First-principles data

WLa₂O₆ (C2/c); hybrid DFT (HSE06); computed minimum direct band gap 4.48 eV
AgZnAlTe3 (C2221); r2SCAN+rVV10; formation enthalpy -0.43 eV/atom
ZnMgAs₂ (Pca2₁); DFT (r2SCAN); magnetic moment 0.00 μB/atom
Pd₉As₈ (Fm3̄m), (111) slab; r2SCAN+rVV10; WF 4.86 eV
Ni₁₆Nb₆Ge₃As₄ (R3̄m); DFT (r2SCAN); formation enthalpy -0.37 eV/atom
Ti₂Na₂O₅ (C2/m); hybrid DFT (HSE06); computed minimum direct band gap 4.82 eV; volumetric mass density 2.72 g/cm³; energy relative to the most stable decomposition products 46 meV/atom [measured: Ti2Na2O5 (orthorhombic): density 3.42 g/cm³]
Li2Pt3Cu2 (Ibam), (100) surface; DFT (r2SCAN); WF 3.77 eV
cubic double perovskite WMgBa₂O₆; DFT (r2SCAN); energy gain on self-trapping of an excess electron 0.34 eV; electron polaron level depth (E_CBM − ε_pol) 1.24 eV